First-principles data

Formula & Space group & Method & Remark & Magnetic moment [μB/atom] \\
\hline
Ta10PdAu9N8 & Pmm2 & DFT (r2SCAN) & - & 0.00 \\
tetragonal TiPt$_5$Si & P4/mmm & DFT (r2SCAN) & - & 0.00 \\
tetragonal CsScO$_2$ & P4/nmm & DFT (r2SCAN) & - & 0.00 \\
Tl3AsTe3 & P213 & r2SCAN+rVV10 & - & 0.00 \\
IrPt3Si2 & P-62m & DFT (r2SCAN) & - & 0.00 \\
NaSr2(SO4)2(OH) & P3121 & DFT (r2SCAN) & - & 0.00 \\
cubic Ho$_8$Ir$_7$Si & Pm-3m & DFT (r2SCAN) & 4f moments left out; the magnetic order is undecided & 0.00 \\
orthorhombic BaLaAgTe$_3$ & Cmcm & r2SCAN+rVV10 & - & 0.00 \\